Calculated properties

the aqueous-phase conversion of [In(H2O)6]³⁺ to [In(C2H8N2)(H2O)4]³⁺ by uptake of neutral C2H8N2 and loss of 2 H2O (ligand, in any protonation state: ethylenediamine) was studied in DLPNO-CCSD(T)/CBS//B3LYP-D4 plus ωB97M-V/SMD solvation with no outer waters (remark: the same calculation in ωB97M-V/SMD missed its lab check; the method's mean absolute error on like measurements is 9.5 log units), where its log K for binding at 25 °C equals 17.7.